First-principles data

Formula & System & Method & Remark & Quadrupole coupling C_Q of ⁶⁷Zn [MHz] & Field-gradient asymmetry η \\
\hline
amorphous InGaZnO4 & Zn atom (bonded to 4 O; 3.66 Å from the defect) at an O vacancy holding one H (charge +1; as H on metal; the missing O was bonded to 3 In and 1 Ga; nearest metals In at 2.2 Å, Ga at 2.3 Å, In at 2.3 Å, In at 2.7 Å and Ga at 3.6 Å) & r2SCAN meta-GGA & such values missed their lab check; a learned potential made the glass & 17.6 & 0.29 \\
a-In–Ga–Zn–O with cation ratio In:Ga:Zn = 3:1:2 & Zn atom (neighbours O at 1.97, 1.99, 2.08 and 2.18 Å; H at 1.78 Å; nearest metal Zn at 2.82 Å; 1.78 Å from the defect) at interstitial H (charge -1; as H on metal; nearest metals Zn at 1.8 Å, In at 1.8 Å, Ga at 2.3 Å, Zn at 2.6 Å and In at 3.5 Å) & LAK on r2SCAN geometries & such values missed their lab check; a learned potential made the glass; usually not the lowest form at this charge; the sign means little, as η is near 1 & 12.4 & 0.92 \\